DFT results

| compound | symmetry | system | observed | method | result |
|---|---|---|---|---|---|
| GeCH6 | Cmc21 | - | - | r2SCAN+D4 | lattice energy 24.9 kJ/mol |
| Sc2ZrAs2Se2 | P63/mmc | - | - | r2SCAN+rVV10 | net magnetic moment 0.0 μB per atom |
| CdFe2S4 | I-4 | - | - | r2SCAN meta-GGA | theoretical least direct gap 1.25 eV |
| NaTlCl2 | P63/mmc | - | - | r2SCAN+rVV10 | formation energy -1.6 eV per atom |
| Mn4NBr5 | P-3m1 | element: Mn | - | r2SCAN+U (U by linear response) | band gap by r2SCAN+U, with its own U and no V 1.21 eV |
| HfTa3Te2 | P4mm | - | - | r2SCAN+rVV10 | volume 22 Å³ per atom |
| inverse spinel CuFe2O4 | Imma | - | CuFe2O4 (tetragonal spinel, I41/amd): density = 5.35 g/cm³ (X-ray density) | r2SCAN meta-GGA | density 5.30 g/cm³; cohesive energy 4.79 eV/atom |
| YCu2O4 | I41/a | double counting: fixed, kelvin: 600 | - | PBEsol+DMFT at 600 K with a fixed double counting, paramagnetic | paramagnet's gap by DMFT 0.0 eV; mass enhancement by DMFT 2.1; electronic heat capacity coefficient γ by DMFT, per formula unit 18.6 mJ/(mol K²); paramagnet's largest lasting local moment along one axis by DMFT 0.3 μB; largest instantaneous local moment along one axis by DMFT 0.86 μB |
| VBr3 | P-1 | u: 6.4, double counting: following, kelvin: 600 | - | PBEsol+DMFT at 600 K with U = 6.4 eV, paramagnetic | paramagnet's largest lasting local moment along one axis by DMFT 2.1 μB; largest instantaneous local moment along one axis by DMFT 2.32 μB |
| NaCuNiF6 | Pc | element: Ni | - | PBEsol+U+V (U and V by linear response) | largest moment of an atom by PBEsol+U+V 1.69 μB |
| Cs3OI | Pm-3m | - | - | r2SCAN meta-GGA | volume 40 Å³ per atom |
| Cs2ZnTiTe4 | I-42m | - | - | DFT (PBE) | theoretical band gap 1.2 eV |